Computed values

Within r2SCAN, Tb2Ir3Ge5 (Ibam, no. 72) is found to have an Im ε_inter at ħω = 0.5 eV of 62, an Im ε_inter at ħω = 0.75 eV of 31, an Im ε_inter at ħω = 1 eV of 20, an Im ε_inter at ħω = 1.25 eV of 19, an Im ε_inter at ħω = 1.5 eV of 19 and an Im ε_inter at ħω = 2 eV of 13.
Within r2SCAN, Rh6SiB2 (Immm, no. 71) is found to have an Im ε_inter at ħω = 3 eV of 18 and an Im ε_inter at ħω = 5 eV of 7.6.
Within r2SCAN, Hf3Ni5 (Cmcm) is found to have an Im ε_inter at ħω = 0.5 eV of 87, an Im ε_inter at ħω = 0.75 eV of 65, an Im ε_inter at ħω = 1 eV of 54, an Im ε_inter at ħω = 1.25 eV of 44, an Im ε_inter at ħω = 1.5 eV of 32 and an Im ε_inter at ħω = 2 eV of 22.
Within r2SCAN, NiRu4Al5 (P4/mmm, no. 123) is found to have an Im ε_inter at ħω = 0.5 eV of 64, an Im ε_inter at ħω = 0.75 eV of 30, an Im ε_inter at ħω = 1 eV of 16, an Im ε_inter at ħω = 1.25 eV of 9.9, an Im ε_inter at ħω = 1.5 eV of 6.8 and an Im ε_inter at ħω = 2 eV of 6.0.
Sc2AuAl (Amm2, no. 38) was studied in r2SCAN, where its Im ε_inter at ħω = 3 eV equals 9.2 and its Im ε_inter at ħω = 5 eV equals 6.8.
Within r²SCAN+rVV10, Y3BiTe2 (Immm) is found to have an Im ε_inter at ħω = 0.5 eV of 7.9, an Im ε_inter at ħω = 0.75 eV of 2.2, an Im ε_inter at ħω = 1 eV of 1.3, an Im ε_inter at ħω = 1.25 eV of 1.3, an Im ε_inter at ħω = 1.5 eV of 1.5 and an Im ε_inter at ħω = 2 eV of 4.1.
Within r2SCAN, Sc5PdZn4 (P4/mmm, no. 123) is found to have an Im ε_inter at ħω = 0.5 eV of 20, an Im ε_inter at ħω = 0.75 eV of 16, an Im ε_inter at ħω = 1 eV of 18, an Im ε_inter at ħω = 1.25 eV of 15, an Im ε_inter at ħω = 1.5 eV of 17 and an Im ε_inter at ħω = 2 eV of 13.
ZrTiAg4 (P4/mmm) was studied in r2SCAN, where its Im ε_inter at ħω = 3 eV equals 11 and its Im ε_inter at ħω = 5 eV equals 9.6.
Within r2SCAN, Pt3CuSn (C2/c, no. 15) is found to have an Im ε_inter at ħω = 0.5 eV of 79, an Im ε_inter at ħω = 0.75 eV of 37, an Im ε_inter at ħω = 1 eV of 26, an Im ε_inter at ħω = 1.25 eV of 22, an Im ε_inter at ħω = 1.5 eV of 21 and an Im ε_inter at ħω = 2 eV of 15.
Ba2Pt4In3Bi (P-4m2, no. 115) was studied in r2SCAN, where its Im ε_inter at ħω = 0.5 eV equals 69, its Im ε_inter at ħω = 0.75 eV equals 40, its Im ε_inter at ħω = 1 eV equals 39, its Im ε_inter at ħω = 1.25 eV equals 38, its Im ε_inter at ħω = 1.5 eV equals 26 and its Im ε_inter at ħω = 2 eV equals 11.
Cu2Au7Al2 (C2/m, no. 12) was studied in r2SCAN, where its Im ε_inter at ħω = 3 eV equals 8.3 and its Im ε_inter at ħω = 5 eV equals 5.0.
MgZn2In (P4/mmm, no. 123) was studied in r2SCAN, where its Im ε_inter at ħω = 0.5 eV equals 33, its Im ε_inter at ħω = 0.75 eV equals 31, its Im ε_inter at ħω = 1 eV equals 40, its Im ε_inter at ħω = 1.25 eV equals 37, its Im ε_inter at ħω = 1.5 eV equals 29 and its Im ε_inter at ħω = 2 eV equals 21.
Within r2SCAN, Sc4Pd2ZnIn (R-3m, no. 166) is found to have an Im ε_inter at ħω = 0.5 eV of 34, an Im ε_inter at ħω = 0.75 eV of 13, an Im ε_inter at ħω = 1 eV of 7.7, an Im ε_inter at ħω = 1.25 eV of 8.7, an Im ε_inter at ħω = 1.5 eV of 7.1 and an Im ε_inter at ħω = 2 eV of 7.6.
Within r2SCAN, Y4Si3 (I-43d, no. 220) is found to have an Im ε_inter at ħω = 3 eV of 10 and an Im ε_inter at ħω = 5 eV of 7.7.
Sc2RuZn3 (R-3m, no. 166) was studied in r2SCAN, where its Im ε_inter at ħω = 0.5 eV equals 60, its Im ε_inter at ħω = 0.75 eV equals 35, its Im ε_inter at ħω = 1 eV equals 26, its Im ε_inter at ħω = 1.25 eV equals 22, its Im ε_inter at ħω = 1.5 eV equals 22 and its Im ε_inter at ħω = 2 eV equals 22.
Within r2SCAN, Ca3Ag9Ga2 (Immm) is found to have an Im ε_inter at ħω = 3 eV of 3.4 and an Im ε_inter at ħω = 5 eV of 4.4.
TiPd2Ag (P4/mmm, no. 123) was studied in r2SCAN, where its Im ε_inter at ħω = 0.5 eV equals 32, its Im ε_inter at ħω = 0.75 eV equals 24, its Im ε_inter at ħω = 1 eV equals 20, its Im ε_inter at ħω = 1.25 eV equals 23, its Im ε_inter at ħω = 1.5 eV equals 24 and its Im ε_inter at ħω = 2 eV equals 28.
CaYAu2 (Amm2, no. 38) was studied in r2SCAN, where its Im ε_inter at ħω = 3 eV equals 4.7 and its Im ε_inter at ħω = 5 eV equals 6.0.
SrLa3Al2 (Pmc2_1, no. 26) was studied in r2SCAN, where its Im ε_inter at ħω = 3 eV equals 9.3 and its Im ε_inter at ħω = 5 eV equals 4.7.
Mg8Zn2Ga (C2/m) was studied in r2SCAN, where its Im ε_inter at ħω = 0.5 eV equals 108, its Im ε_inter at ħω = 0.75 eV equals 54, its Im ε_inter at ħω = 1 eV equals 51, its Im ε_inter at ħω = 1.25 eV equals 67, its Im ε_inter at ħω = 1.5 eV equals 50 and its Im ε_inter at ħω = 2 eV equals 26.
Mg2Ir5InSi2 (P4/mbm, no. 127) was studied in r2SCAN, where its Im ε_inter at ħω = 0.5 eV equals 100, its Im ε_inter at ħω = 0.75 eV equals 47, its Im ε_inter at ħω = 1 eV equals 23, its Im ε_inter at ħω = 1.25 eV equals 20, its Im ε_inter at ħω = 1.5 eV equals 19 and its Im ε_inter at ħω = 2 eV equals 14.
CaNiIn (Pnma) was studied in r2SCAN, where its Im ε_inter at ħω = 0.5 eV equals 72, its Im ε_inter at ħω = 0.75 eV equals 38, its Im ε_inter at ħω = 1 eV equals 32, its Im ε_inter at ħω = 1.25 eV equals 24, its Im ε_inter at ħω = 1.5 eV equals 23 and its Im ε_inter at ħω = 2 eV equals 14.
Within r2SCAN, Ba3Au4Zn7 (C2/m, no. 12) is found to have an Im ε_inter at ħω = 3 eV of 8.5 and an Im ε_inter at ħω = 5 eV of 4.4.
Rh6IrPt (P4/mmm) was studied in r2SCAN, where its Im ε_inter at ħω = 0.5 eV equals 186, its Im ε_inter at ħω = 0.75 eV equals 85, its Im ε_inter at ħω = 1 eV equals 61, its Im ε_inter at ħω = 1.25 eV equals 51, its Im ε_inter at ħω = 1.5 eV equals 45 and its Im ε_inter at ħω = 2 eV equals 30.
WNi4Pt4 (I4/mmm, no. 139) was studied in r2SCAN, where its Im ε_inter at ħω = 3 eV equals 17 and its Im ε_inter at ħω = 5 eV equals 6.1.
Within r2SCAN, CrRh2O6 (P4_2/mnm, no. 136) is found to have an Im ε_inter at ħω = 3 eV of 9.6 and an Im ε_inter at ħω = 5 eV of 8.3.
Within r2SCAN, Sc2IrGe3 (Cm, no. 8) is found to have an Im ε_inter at ħω = 3 eV of 16 and an Im ε_inter at ħω = 5 eV of 10.
Within r2SCAN, Cu5Au4Zn2 (P2/m, no. 10) is found to have an Im ε_inter at ħω = 0.5 eV of 128, an Im ε_inter at ħω = 0.75 eV of 64, an Im ε_inter at ħω = 1 eV of 34, an Im ε_inter at ħω = 1.25 eV of 17, an Im ε_inter at ħω = 1.5 eV of 11 and an Im ε_inter at ħω = 2 eV of 7.5.
Zr2AgIn5 (Pbam) was studied in r2SCAN, where its Im ε_inter at ħω = 3 eV equals 14 and its Im ε_inter at ħω = 5 eV equals 12.
Ba2Ag3ZnSb4 (P-4m2, no. 115) was studied in r²SCAN+rVV10, where its Im ε_inter at ħω = 0.5 eV equals 20, its Im ε_inter at ħω = 0.75 eV equals 9.5, its Im ε_inter at ħω = 1 eV equals 6.6, its Im ε_inter at ħω = 1.25 eV equals 6.9, its Im ε_inter at ħω = 1.5 eV equals 7.4 and its Im ε_inter at ħω = 2 eV equals 13.
MgZrCo2 (P4/mmm, no. 123) was studied in r2SCAN, where its Im ε_inter at ħω = 0.5 eV equals 12, its Im ε_inter at ħω = 0.75 eV equals 13, its Im ε_inter at ħω = 1 eV equals 14, its Im ε_inter at ħω = 1.25 eV equals 20, its Im ε_inter at ħω = 1.5 eV equals 25 and its Im ε_inter at ħω = 2 eV equals 27.
ZrZn8 (I4/mmm, no. 139) was studied in r2SCAN, where its Im ε_inter at ħω = 3 eV equals 22 and its Im ε_inter at ħω = 5 eV equals 6.3.